Simulation summary

We ran HSE on c-zirconium dioxide and found that its calculated VBM–CBM gap is 5.03 eV. In experiments on it, the band gap is 5.8 eV (cubic fluorite, indirect). We ran HSE on AlIn<sub>6</sub>P<sub>5</sub>Sb<sub>2</sub> (R3m) (-2.4% biaxial strain in the (0001) plane) and found that its calculated VBM–CBM gap is 0.00 eV. We ran r²SCAN on HfTiPt3Ni3 (Fmmm) (at 6 GPa) and found that its mean atomic volume is 13.5 Å3/atom. We ran GGA-PBEsol on AgCo<sub>2</sub>Ti<sub>2</sub> (P4/mbm) and found that its minimum optical phonon frequency ω<sub>min</sub> at the Γ point (imaginary modes negative) is 83.16 cm⁻¹. When H<sub>3</sub>CdSCl<sub>3</sub> (Pm) is calculated with PET-MAD-S 1.6+D3(BJ) (machine-learned potential), the formation energy per atom is -0.74 eV per atom. We ran TPSS on MgZnCu2N (P4/mmm) and found that its mean atomic volume is 13.6 Å3/atom. When C38H22 (P21/c) (at 0.5 GPa) is calculated with rVV10, the calculated VBM–CBM gap is 1.21 eV. When InScSi<sub>2</sub> (P-3m1) (on the lattice of ScAlSi2) is calculated with GGA-PBEsol, the N(E) within ~0.2 eV of E<sub>F</sub> is 0.304 states/eV per atom. We ran r²SCAN on TlSrO<sub>6</sub>Cl (P312) and found that its electron effective mass m* is 0.46 mₑ. When Pb3Te2Br2 (C2/m) is calculated with GGA-PBEsol (remark: doubtful), the static dielectric constant κ is 40.0. We ran GGA-PBEsol on HgCdBeTe<sub>3</sub> (P3m1) and found that its electron effective mass m* is 0.05 mₑ. When Al<sub>3</sub>Ga<sub>3</sub>ScSb<sub>7</sub> (R3m) is calculated with PET-OMat-S+D3(BJ) (machine-learned potential), the minimum optical phonon frequency ω<sub>min</sub> at the Γ point (imaginary modes negative) is 21.73 cm⁻¹. We ran GGA-PBEsol on AlCo<sub>3</sub>Mo<sub>2</sub> (P4/mmm) and found that its mean atomic volume is 12.1 Å3/atom. We ran GGA-PBEsol on perovskite thallium manganese fluoride (+2% uniaxial strain along [001], other dimensions held) and found that its avg. NN distance r<sub>NN</sub> is 2.286 Å, its shortest Tl–neighbor distance in the first coordination shell is 2.975 Å and its d<sub>max</sub> from Tl to its first coordination shell is 3.004 Å. We ran MACE-MPA-0 (machine-learned potential) on MnAu2Ga (Pmmm) (remark: doubtful: it relaxed to a cell whose proportions differ from the given one's by over 8%) and found that its mean atomic volume is 16.9 Å3/atom. When Zr<sub>2</sub>TiSe<sub>3</sub>Te<sub>2</sub>S (Cm) is calculated with SevenNet-0 (machine-learned potential) (remark: doubtful: it includes the strain energy of another functional's geometry), the formation energy per atom is -1.15 eV per atom.